Formula & Symmetry & Functional & Result \\
\hline
V3N2 & R-3c & r²SCAN & Re(ε) at 633 nm -1.7; imaginary permittivity ε″ at 633 nm 26 \\
Y2TaC2 & C2/c & r²SCAN & volume-normalised absorption cross-section of a small spherical particle in water over 400–700 nm 17 μm²/μm³; volume-normalised absorption cross-section of a small spherical particle in water over 700–1350 nm 8.7 μm²/μm³ \\
CaLa3Y2Te6 & C2/m & r²SCAN+rVV10 & ΔE_f -1.7 eV atom⁻¹ \\
ScCoIrAl & F-43m & r²SCAN & number of electrons in occupied 3p states per Al atom 2.4; band center ε_3p − E_F of occupied Al states -3.74 eV \\